Calculated properties

With r2SCAN+U+rVV10, we obtain for triclinic CrCuO4 in P-1 a calculated E_g^dir of 1.90 eV.
Calculations on monoclinic Al6As4Ni5O24 in C2/m with r2SCAN+U yield a calculated density of 4.83 g/cm³ and a decomposition energy (negative if stable) of 26 meV atom⁻¹.